## layered perovskite Ti3La2Li2O10, electrons
HSE06 with spin–orbit coupling results
highest power factor over relaxation time (300 K): 4.5 ×10¹⁰ W/(m K² s)
highest power factor over relaxation time (600 K): 10 ×10¹⁰ W/(m K² s)
highest power factor over relaxation time (900 K): 17 ×10¹⁰ W/(m K² s)